Calculated properties

AgCuGa₂Te₂S₂ (C2), temperature: 300, mass of: S, mass: 79.0 | Boltzmann equation in r2SCAN+rVV10, with S's mass set to 79 | average lattice thermal conductivity at 300 K (BTE, r2SCAN) with the atomic mass of one element changed 1.25 W/m-K | lattice thermal conductivity along the most conductive direction at 300 K (BTE, r2SCAN, atomic mass of one element changed) 1.53 W/m-K | lattice thermal conductivity along the least conductive direction at 300 K (BTE, r2SCAN, one element's atomic mass modified) 1.01 W/m-K | κL,max/κL,min at 300 K (r²SCAN, BTE, mass of one element modified) 1.51 | κ_lat (avg., isotopically pure, 300 K, r2SCAN-BTE, mass of one element modified) 1.25 W/m-K | average frequency-normalised phonon broadening at 300 K from Boltzmann transport in r2SCAN with a modified mass for one element 3.61 %
Pb3SnO8 (Immm), temperature: 300, mass of: Sn, mass: 72.6 | Boltzmann equation in r2SCAN, with Sn's mass set to 72.6 (remark: without scattering by electrons) | average lattice thermal conductivity at 300 K (BTE, r2SCAN) with the atomic mass of one element changed 12.61 W/m-K | lattice thermal conductivity along the most conductive direction at 300 K (BTE, r2SCAN, atomic mass of one element changed) 14.36 W/m-K | lattice thermal conductivity along the least conductive direction at 300 K (BTE, r2SCAN, one element's atomic mass modified) 10.76 W/m-K | κL,max/κL,min at 300 K (r²SCAN, BTE, mass of one element modified) 1.33 | κ_lat (avg., isotopically pure, 300 K, r2SCAN-BTE, mass of one element modified) 12.65 W/m-K | κL along a at 300 K (BTE, r2SCAN, one element's mass modified) 14.36 W/m-K
SrTi(PO₄)₂ (C2/c), temperature: 300, grain: 20, mass of: Sr, mass: 24.3 | Boltzmann equation in r2SCAN, with Sr's mass set to 24.3 | average lattice thermal conductivity at 300 K (BTE, r2SCAN) with the atomic mass of one element changed 3.53 W/m-K | lattice thermal conductivity along the most conductive direction at 300 K (BTE, r2SCAN, atomic mass of one element changed) 5.00 W/m-K | lattice thermal conductivity along the least conductive direction at 300 K (BTE, r2SCAN, one element's atomic mass modified) 2.19 W/m-K | κL,max/κL,min at 300 K (r²SCAN, BTE, mass of one element modified) 2.28 | κ_lat (avg., isotopically pure, 300 K, r2SCAN-BTE, mass of one element modified) 3.53 W/m-K | average frequency-normalised phonon broadening at 300 K from Boltzmann transport in r2SCAN with a modified mass for one element 2.42 %
AlTaO4 (C2/m), temperature: 300, mass of: Al, mass: 181.0 | Boltzmann equation in r2SCAN, with Al's mass set to 181 | average lattice thermal conductivity at 300 K (BTE, r2SCAN) with the atomic mass of one element changed 13.36 W/m-K | lattice thermal conductivity along the most conductive direction at 300 K (BTE, r2SCAN, atomic mass of one element changed) 16.01 W/m-K | lattice thermal conductivity along the least conductive direction at 300 K (BTE, r2SCAN, one element's atomic mass modified) 11.37 W/m-K | κL,max/κL,min at 300 K (r²SCAN, BTE, mass of one element modified) 1.41 | κ_lat (avg., isotopically pure, 300 K, r2SCAN-BTE, mass of one element modified) 13.37 W/m-K | average frequency-normalised phonon broadening at 300 K from Boltzmann transport in r2SCAN with a modified mass for one element 1.39 %
Cu2Al2Te3S (C2), temperature: 300, mass of: Te, mass: 79.0 | Boltzmann equation in r2SCAN, with Te's mass set to 79 | average lattice thermal conductivity at 300 K (BTE, r2SCAN) with the atomic mass of one element changed 5.95 W/m-K | lattice thermal conductivity along the most conductive direction at 300 K (BTE, r2SCAN, atomic mass of one element changed) 6.64 W/m-K | lattice thermal conductivity along the least conductive direction at 300 K (BTE, r2SCAN, one element's atomic mass modified) 5.29 W/m-K | κL,max/κL,min at 300 K (r²SCAN, BTE, mass of one element modified) 1.25 | κ_lat (avg., isotopically pure, 300 K, r2SCAN-BTE, mass of one element modified) 5.99 W/m-K | average frequency-normalised phonon broadening at 300 K from Boltzmann transport in r2SCAN with a modified mass for one element 1.95 %
chalcopyrite-type LiPN₂, temperature: 300, mass of: Li, mass: 63.5 | Boltzmann equation in r2SCAN, with Li's mass set to 63.5 | average lattice thermal conductivity at 300 K (BTE, r2SCAN) with the atomic mass of one element changed 15.81 W/m-K | lattice thermal conductivity along the most conductive direction at 300 K (BTE, r2SCAN, atomic mass of one element changed) 15.95 W/m-K | lattice thermal conductivity along the least conductive direction at 300 K (BTE, r2SCAN, one element's atomic mass modified) 15.51 W/m-K | κL,max/κL,min at 300 K (r²SCAN, BTE, mass of one element modified) 1.03 | κ_lat (avg., isotopically pure, 300 K, r2SCAN-BTE, mass of one element modified) 16.54 W/m-K | average frequency-normalised phonon broadening at 300 K from Boltzmann transport in r2SCAN with a modified mass for one element 1.18 %
Cu2CdSiS4 (Pmn21), temperature: 300, mass of: Si, mass: 72.6 | Boltzmann equation in r2SCAN, with Si's mass set to 72.6 | average lattice thermal conductivity at 300 K (BTE, r2SCAN) with the atomic mass of one element changed 4.12 W/m-K | lattice thermal conductivity along the most conductive direction at 300 K (BTE, r2SCAN, atomic mass of one element changed) 4.55 W/m-K | lattice thermal conductivity along the least conductive direction at 300 K (BTE, r2SCAN, one element's atomic mass modified) 3.48 W/m-K | κL,max/κL,min at 300 K (r²SCAN, BTE, mass of one element modified) 1.31 | κ_lat (avg., isotopically pure, 300 K, r2SCAN-BTE, mass of one element modified) 4.16 W/m-K | average frequency-normalised phonon broadening at 300 K from Boltzmann transport in r2SCAN with a modified mass for one element 2.95 %
Mg₂ZnTe₃ (Cc), temperature: 300, mass of: Mg, mass: 112.4 | Boltzmann equation in r2SCAN+rVV10, with Mg's mass set to 112.4 | average lattice thermal conductivity at 300 K (BTE, r2SCAN) with the atomic mass of one element changed 5.90 W/m-K | lattice thermal conductivity along the most conductive direction at 300 K (BTE, r2SCAN, atomic mass of one element changed) 6.25 W/m-K | lattice thermal conductivity along the least conductive direction at 300 K (BTE, r2SCAN, one element's atomic mass modified) 5.56 W/m-K | κL,max/κL,min at 300 K (r²SCAN, BTE, mass of one element modified) 1.13 | κ_lat (avg., isotopically pure, 300 K, r2SCAN-BTE, mass of one element modified) 6.03 W/m-K | average frequency-normalised phonon broadening at 300 K from Boltzmann transport in r2SCAN with a modified mass for one element 1.15 %
Nd₂GeBr₂ (P3̄m1), temperature: 300, mass of: Nd, mass: 40.1 | Boltzmann equation in r2SCAN+rVV10, with Nd's mass set to 40.1 | average lattice thermal conductivity at 300 K (BTE, r2SCAN) with the atomic mass of one element changed 4.57 W/m-K | lattice thermal conductivity along the most conductive direction at 300 K (BTE, r2SCAN, atomic mass of one element changed) 6.38 W/m-K | lattice thermal conductivity along the least conductive direction at 300 K (BTE, r2SCAN, one element's atomic mass modified) 0.97 W/m-K | κL,max/κL,min at 300 K (r²SCAN, BTE, mass of one element modified) 6.56 | κ_lat (avg., isotopically pure, 300 K, r2SCAN-BTE, mass of one element modified) 4.64 W/m-K | average frequency-normalised phonon broadening at 300 K from Boltzmann transport in r2SCAN with a modified mass for one element 2.08 %